{"compound": "clean β-Si3N4(10-10) surface", "system": "surface N atom (bonded to 3 Si; 2.0 Å below the adsorbate-free surface's top heavy atom; N-Si 1.74 to 1.77 Å) beside reacted HfCl4 (split into Cl2Hf (on N and Si) and 2 × Cl (on Si)), coverage 0.76 per nm²", "method": "r²SCAN ΔSCF on r²SCAN+rVV10 geometries", "remark": "its lab check passed, but had no case like this; other products may be lower", "N 1s binding energy (referenced to the vacuum level of the adsorbate-free surface, calibrated to one measured line) [eV]": 402.69, "ΔEB(N 1s) relative to the substrate line [eV]": -0.82, "initial-state component of the N 1s binding energy shift with respect to the substrate line [eV]": -0.72, "final-state term of ΔEB(N 1s) relative to the substrate peak [eV]": -0.10}